trigonal Sc₂₈InAs₁₈Te₁₄ [P-3m1], non-spin-polarized; r²SCAN+rVV10; crystal density: 5.02 g cm⁻³; cohesive energy: 4.93 eV atom⁻¹; total density of states (TDOS) at EF: 0.146 per eV per atom
monoclinic Ti₉W₂O₂₄ [C2]; r²SCAN+rVV10; crystal density: 4.87 g cm⁻³; formation energy ΔEcp relative to the most competing phases: 34 meV atom⁻¹; cohesive energy: 6.80 eV atom⁻¹
Na2Sn3O7 [P-1]; r²SCAN; crystal density: 5.04 g cm⁻³; formation energy ΔEcp relative to the most competing phases: 58 meV atom⁻¹; cohesive energy: 4.49 eV atom⁻¹
rhombohedral Zr₃B₂N₂ [R-3m]; r²SCAN; crystal density: 6.77 g cm⁻³; formation energy ΔEcp relative to the most competing phases: 24 meV atom⁻¹; cohesive energy: 7.11 eV atom⁻¹; total density of states (TDOS) at EF: 0.19 per eV per atom
monoclinic MoB₂O₆ [P2/c]; r²SCAN; crystal density: 3.13 g cm⁻³; formation energy ΔEcp relative to the most competing phases: 38 meV atom⁻¹; cohesive energy: 6.19 eV atom⁻¹
orthorhombic Ir₂Ga₂Ge [Pbcn], non-spin-polarized; r²SCAN; crystal density: 12.81 g cm⁻³; cohesive energy: 5.21 eV atom⁻¹; total density of states (TDOS) at EF: 0.065 per eV per atom
monoclinic Li₆Cd₂ZnSi₃Se₁₂ [Pc]; r²SCAN+rVV10; crystal density: 4.03 g cm⁻³; formation energy ΔEcp relative to the most competing phases: 3 meV atom⁻¹; cohesive energy: 3.50 eV atom⁻¹
rhombohedral AgBiO₃ (silver bismuthate) [R-3]; r²SCAN; crystal density: 8.23 g cm⁻³; cohesive energy: 3.40 eV atom⁻¹; total density of states (TDOS) at EF: 0.154 per eV per atom; vs measured: density = 8.18 g/cm³ (ilmenite-type, 296 K, from unit cell, neutron powder diffraction)
SbSiTe3 [R-3]; r²SCAN+D4; crystal density: 5.40 g cm⁻³; formation energy ΔEcp relative to the most competing phases: -24 meV atom⁻¹
rhombohedral TlHf₂₁Sb₁₃N₁₅ [R3]; r²SCAN; crystal density: 9.63 g cm⁻³; formation energy ΔEcp relative to the most competing phases: 161 meV atom⁻¹; cohesive energy: 5.97 eV atom⁻¹; total density of states (TDOS) at EF: 0.28 per eV per atom
tetragonal ZrZn₂Al [P4/mmm]; r²SCAN; crystal density: 6.26 g cm⁻³; formation energy ΔEcp relative to the most competing phases: -1 meV atom⁻¹; cohesive energy: 3.49 eV atom⁻¹; total density of states (TDOS) at EF: 0.30 per eV per atom
tetragonal Ti₅Os₂O₂ [P4/mmm]; r²SCAN; crystal density: 9.51 g cm⁻³; formation energy ΔEcp relative to the most competing phases: 30 meV atom⁻¹; cohesive energy: 6.65 eV atom⁻¹; total density of states (TDOS) at EF: 0.20 per eV per atom
BaLuCuS3 [Cmcm]; r²SCAN; crystal density: 5.83 g cm⁻³; cohesive energy: 5.14 eV atom⁻¹
Ag2S3 [Fdd2]; r²SCAN+rVV10; crystal density: 4.64 g cm⁻³; formation energy ΔEcp relative to the most competing phases: 113 meV atom⁻¹; cohesive energy: 3.10 eV atom⁻¹
Sm2CdPdO6 [P21/c]; r²SCAN; crystal density: 7.95 g cm⁻³; formation energy ΔEcp relative to the most competing phases: 9 meV atom⁻¹
orthorhombic ordered CsCd₀.₅Zn₀.₅Bi [Ibam]; r²SCAN+rVV10; crystal density: 6.58 g cm⁻³; cohesive energy: 2.01 eV atom⁻¹; total density of states (TDOS) at EF: 0.125 per eV per atom